Crystal & Space group & Case & Method & Remark & Result \\
\hline
amorphous In-Zn oxide (In:Zn = 1:3) & - & O atom (bonded to 4 Zn; 3.52 Å from the defect) at interstitial H (charge -1; as a hydroxyl; nearest metals Zn at 2.4 Å, Zn at 2.4 Å, In at 2.5 Å, In at 2.6 Å and Zn at 3.4 Å) & r2SCAN & such values missed their lab check; a learned potential made the glass; it may ionize in a larger cell; metals trap two of the electrons, and in HSE06 such forms are almost never as stable as charge +1 & ¹⁷O quadrupole coupling C_Q (eQV_zz/h) 2.53 MHz; η$_Q$ 0.40 \\
amorphous phase of In-Ga-Zn-O with 4:2:3 cation stoichiometry & - & Zn atom (bonded to 4 O; 2.90 Å from the defect) at interstitial H (charge -1; as H on metal; nearest metals In at 1.7 Å, In at 2.1 Å, Zn at 2.9 Å, Ga at 3.0 Å and In at 3.1 Å) & r2SCAN & not checked against measurements; a learned potential made the glass; usually not the lowest form at this charge; without the cell's charged background, about 0.2 eV higher per unit of positive charge; with the core hole its sign may differ & initial-state Zn 1s core-level binding energy shift relative to the Zn average in the defect-free film 0.10 eV; Zn 1s BE shift (initial state only, same atom, defective minus pristine) -0.10 eV \\
gas-phase electron-impact dissociative ionization TaOF$_3$ + e⁻ → F⁺ + TaOF$_2$ + 2e⁻ & - & - & ωB97M-V//ωB97X-D3(BJ) & not checked against measurements & 0 K thermochemical limit for the reaction 23.96 eV \\
bare Mo(110) & - & bis(2,4-dimethylpentadienyl)ruthenium adsorbed, 1.12 nm² cell & transition-state theory on optB88-vdW//r2SCAN+rVV10 & not checked against measurements; the adsorbed molecule has a nearly broken bond & E$_a$(molecular desorption, 250 °C) in the Arrhenius rate law 4.11 eV; lg(k$_{des}$/s⁻¹), molecular desorption, T = 150 °C -28.6; lg(k$_{des}$/s⁻¹), molecular desorption, T = 250 °C -19.2; lg(k$_{des}$/s⁻¹), molecular desorption, T = 350 °C -12.8; lg(k$_{des}$/s⁻¹), molecular desorption, T = 450 °C -8.3 \\
hydroxylated (-111) surface of monoclinic ZrO$_2$, with 4.5 bridging OH groups per nm² & - & reaction Zr(NMe2)4 → Zr(NMe2)3* + NMe2* (Zr(NMe2)4 = tetrakis(dimethylamido)zirconium) at a full inhibitor layer of acetic acid (bound by AcOH + OH* → C2H3O2* + H2O; 4.5 per nm²), less one molecule per cell,, 1.33 nm² cell, gas at 10 Pa & transition-state theory on HSE06-D3(BJ)//r2SCAN+rVV10 & not checked against measurements; from a constrained structure, not a true saddle; in the adsorbed product the ligand only bridges to the surface; the product can fall back, so it assumes a further step that takes 1 s; with estimated vibrations & log10(net TOF / s⁻¹) at 150 °C, without competing reactions -18.9; log10(net TOF / s⁻¹) at 250 °C, without competing reactions -19.4; log10(net TOF / s⁻¹) at 350 °C, without competing reactions -19.7 \\
zinc-blende GeSi & F-43m, No. 216 & W interstitial, ordered model, neutral & r2SCAN & - & direction-independent on-site spring constant k of tungsten 16.3 eV/Å² \\
SiO$_2$(101) (α-cristobalite, 4.9 Si-H/nm²) & - & reaction Si-H* + aniline → Si-NHPh* + H2, 1.63 nm² cell & rev-vdW-DF2//r2SCAN+rVV10 & r2SCAN+rVV10 missed its lab check on barriers & E$_a$ from the adsorbed state 1.89 eV; transition-state energy referenced to the reactants at infinite separation 1.47 eV \\
3C-SiC & F-43m, No. 216 & Ca dopant on a C site, with the pure elements as reservoirs & rev-vdW-DF2 with HSE06 band edges & not converged with the cell's size; not checked against measurements & defect formation energy with E$_F$ halfway between the VBM and CBM 8.21 eV; stable charge state q at midgap E$_F$ 2 e \\
gaseous Ni(CO)3(PMe3) & - & - & PBE0-D3(BJ) & - & Ni-C bond length (central atom to ligand) 1.780 Å; Ni-P bond length (central atom to ligand) 2.198 Å; partial charge on the central Ni from IAO population analysis 0.60 e; central-atom Ni charge from Bader charge analysis 0.35 e \\
one excess Ba atom in organosilicate low-k dielectric (SiCOH) with 1/4 of bridges as CH$_2$ & - & charge +2, Fermi level at mid-gap, mean over cells' lowest sites & HSE06 on r2SCAN geometries & not checked against measurements; the glass is a bond-switching model & solution energy relative to a free barium atom -3.19 eV \\
cubic Nb & Im-3m, No. 229 & vacancy-trapped oxygen, vacancies in equilibrium, under 1 bar each of H2O and H2, if no compound forms & r2SCAN & not checked against measurements & log10 of the equilibrium concentration of dissolved O in atoms per host atom at 100 °C -2.1 \\
gaseous Ta(NEt)F3 & - & name: (ethylimido)trifluorotantalum & B2GP-PLYP-D3(BJ)//ωB97X-D3(BJ) & not checked against measurements & vertical ionization energy 10.15 eV; adiabatic ionization energy 9.49 eV; adiabatic electron affinity (AEA) 0.52 eV; vertical detachment energy of the anion 1.88 eV \\